Cu2SbTe2 (space group P63/mmc) by r²SCAN+rVV10 → layer exfoliation energy 32.5 meV/Å^2, exfoliation energy per atom 95 meV per atom, N(EF) of the monolayer 0.82 per eV per atom, monolayer work function 5.03 eV, overall nucleus-to-nucleus thickness of the 2D sheet 5.01 angstrom
BrInSe (space group C2/m, no. 12) by r²SCAN+rVV10 → layer exfoliation energy 12.6 meV/Å^2, exfoliation energy per atom 63 meV per atom, ionisation energy I of the free-standing layer 6.82 eV, electron affinity (EA) of a single layer 4.17 eV
O2Pd (space group P-3m1, no. 164) by r²SCAN+rVV10 → layer exfoliation energy 26.6 meV/Å^2, exfoliation energy per atom 71 meV per atom, ionisation energy I of the free-standing layer 7.93 eV, electron affinity (EA) of a single layer 6.15 eV
Bi3SbSe6 (space group P2_1/m, no. 11) by r²SCAN+rVV10 → layer exfoliation energy 45.0 meV/Å^2, exfoliation energy per atom 113 meV per atom, exfoliation energy of the unrelaxed monolayer 61.5 meV/Å^2
Al2GaTe3 (space group C2/m, no. 12) by r²SCAN+rVV10 → layer exfoliation energy 13.5 meV/Å^2, exfoliation energy per atom 54 meV per atom, ionisation energy I of the free-standing layer 5.30 eV, electron affinity (EA) of a single layer 3.42 eV
Ba3InN (space group P-1, no. 2) by r²SCAN+rVV10 → layer exfoliation energy 40.2 meV/Å^2, exfoliation energy per atom 235 meV per atom, N(EF) of the monolayer 0.38 per eV per atom, monolayer work function 2.22 eV, net moment μ_net of the free-standing layer 0.53 μB per formula unit
ZnB2C8N8 (space group P-3m1) by r²SCAN+rVV10 → layer exfoliation energy 24.8 meV/Å^2, exfoliation energy per atom 63 meV per atom, ionisation energy I of the free-standing layer 10.07 eV, electron affinity (EA) of a single layer 4.36 eV
C6FeN6Pb2 (space group P-3, no. 147) by r²SCAN+rVV10 → layer exfoliation energy 47.8 meV/Å^2, exfoliation energy per atom 140 meV per atom, exfoliation energy of the unrelaxed monolayer 73.6 meV/Å^2, ionisation energy I of the free-standing layer 4.75 eV
CoNiTe2 (space group P-4m2, no. 115) by r²SCAN+rVV10 → layer exfoliation energy 32.7 meV/Å^2, exfoliation energy per atom 117 meV per atom, N(EF) of the monolayer 0.51 per eV per atom, monolayer work function 4.55 eV, overall nucleus-to-nucleus thickness of the 2D sheet 3.39 angstrom
AlCaPdSr (space group R3m, no. 160) by r²SCAN+rVV10 → layer exfoliation energy 43.1 meV/Å^2, exfoliation energy per atom 175 meV per atom, exfoliation energy for a more favorable stacking order 43.6 meV/Å^2, N(EF) of the monolayer 0.82 per eV per atom, vacuum level shift ΔE_vac across the layer 0.24 eV
GeSiSe3 (space group C2/m) by r²SCAN+rVV10 → layer exfoliation energy 19.0 meV/Å^2, exfoliation energy per atom 82 meV per atom, vacuum level shift ΔE_vac across the layer 0.22 eV, overall nucleus-to-nucleus thickness of the 2D sheet 3.43 angstrom, layer-to-layer distance in the crystal 5.82 angstrom
BrI2In (space group P1, no. 1) by r²SCAN+rVV10 → layer exfoliation energy 11.7 meV/Å^2, exfoliation energy per atom 64 meV per atom, vacuum level shift ΔE_vac across the layer 0.20 eV
TiS2 (space group P63mc) by r²SCAN+rVV10 → layer exfoliation energy 19.5 meV/Å^2, exfoliation energy per atom 66 meV per atom, ionisation energy I of the free-standing layer 6.08 eV, electron affinity (EA) of a single layer 5.79 eV
C20H12CuN2O4 (space group C2/c) by r²SCAN+rVV10 → layer exfoliation energy 14.8 meV/Å^2, exfoliation energy per atom 29 meV per atom, ionisation energy I of the free-standing layer 5.00 eV, electron affinity (EA) of a single layer 3.34 eV
C3H6CdO6 (space group C2/c) by r²SCAN+rVV10 → layer exfoliation energy 18.3 meV/Å^2, exfoliation energy per atom 31 meV per atom, exfoliation energy of the unrelaxed monolayer 33.6 meV/Å^2, ionisation energy I of the free-standing layer 6.59 eV, electron affinity (EA) of a single layer 1.76 eV
Br2Pb2Se (space group R-3m, no. 166) by r²SCAN+rVV10 → layer exfoliation energy 12.2 meV/Å^2, exfoliation energy per atom 40 meV per atom, exfoliation energy for a more favorable stacking order 12.4 meV/Å^2, ionisation energy I of the free-standing layer 6.60 eV
Ti2IrTe6 (space group C2/m) by r²SCAN+rVV10 → layer exfoliation energy 21.0 meV/Å^2, exfoliation energy per atom 83 meV per atom, exfoliation energy for a more favorable stacking order 21.4 meV/Å^2, N(EF) of the monolayer 0.26 per eV per atom, monolayer work function 4.79 eV
AgBa2 (space group I4/mmm, no. 139) by r²SCAN+rVV10 → layer exfoliation energy 50.2 meV/Å^2, exfoliation energy per atom 281 meV per atom, N(EF) of the monolayer 0.97 per eV per atom, monolayer work function 2.92 eV, net moment μ_net of the free-standing layer 1.05 μB per formula unit
NaGa(NH2)4 (space group P21/c) by r²SCAN+rVV10 → layer exfoliation energy 11.0 meV/Å^2, exfoliation energy per atom 16 meV per atom, exfoliation energy of the unrelaxed monolayer 16.9 meV/Å^2, ionisation energy I of the free-standing layer 5.09 eV
O7Re2 (space group P2_12_12_1, no. 19) by r²SCAN+rVV10 → layer exfoliation energy 21.8 meV/Å^2, exfoliation energy per atom 40 meV per atom, ionisation energy I of the free-standing layer 9.18 eV
AlAu2Ba6 (space group Fmmm, no. 69) by r²SCAN+rVV10 → layer exfoliation energy 43.0 meV/Å^2, exfoliation energy per atom 237 meV per atom, N(EF) of the monolayer 0.85 per eV per atom, monolayer work function 2.78 eV, net moment μ_net of the free-standing layer 1.73 μB per formula unit
Ge2MnTe4 (space group R-3m, no. 166) by r²SCAN+rVV10 → layer exfoliation energy 21.3 meV/Å^2, exfoliation energy per atom 42 meV per atom, N(EF) of the monolayer 0.30 per eV per atom, monolayer work function 4.84 eV, overall nucleus-to-nucleus thickness of the 2D sheet 10.46 angstrom
NbS6Zr2 (space group C2/m, no. 12) by r²SCAN+rVV10 → layer exfoliation energy 20.3 meV/Å^2, exfoliation energy per atom 75 meV per atom, exfoliation energy for a more favorable stacking order 20.6 meV/Å^2, N(EF) of the monolayer 0.33 per eV per atom, monolayer work function 5.51 eV
C14H16CoO9 (space group P-1, no. 2) by r²SCAN+rVV10 → layer exfoliation energy 20.7 meV/Å^2, exfoliation energy per atom 34 meV per atom, ionisation energy I of the free-standing layer 4.52 eV, electron affinity (EA) of a single layer 3.17 eV